Simulation summary

crystal  space group  case  functional  remark  density of states within about 0.4 eV of the Fermi level [states/eV per atom]
CsO₂  #139  (001) biaxial strain, ε∥ = -2%  PBEsol  -  1.420
omega-WB₂  -  Ta substitutional on W (Ta_W), 25% Ta doping  PW91  doubtful: the average over energy may be far from the value at the Fermi level itself, and can even change the other way  0.267
TaSiAs  #129  neutral Ta vacancy defect (Vac_Ta), calculated in a cell of 24 atoms  PBE  -  0.273
CuAl7  P2/m  neutral Cu-on-Al antisite (site 5 of 5), 32-atom cell  PBE  -  0.375